Crystal, Case, Method, Shortest Ce–O(carboxyl) bond length [Å], Longest Ce–O(carboxyl) bond length [Å], Shortest Ce–OH2 bond length [Å], Largest Ce–O_w bond distance [Å]
[Ce(C2H3O2)(H2O)7]2+ cation in aqueous media, "tricapped trigonal prismatic, doublet, ligand bound by 2 carboxyl O; ligand, in any protonation state: acetate", B3LYP-D4/C-PCM with no outer waters, 2.533, 2.566, 2.593, 2.650